Simulation summary

Zr2N2Te in P-3m1, elements: metals; r²SCAN+rVV10 (remark: another defect is cheaper); E_form of the lowest-energy stoichiometric antisite pair: 10.10 eV
Mn2Fe5OF2 in P2/m, elements: metals; DFT (r2SCAN); E_form of the lowest-energy stoichiometric antisite pair: -2.34 eV
ThOs2P2 in Pnma, elements: metals; r²SCAN+rVV10 (remark: another defect is cheaper); E_form of the lowest-energy stoichiometric antisite pair: 7.40 eV
Sb4TeSe5 in P2_1/c, elements: metals; r²SCAN+rVV10; E_form of the lowest-energy stoichiometric antisite pair: 1.42 eV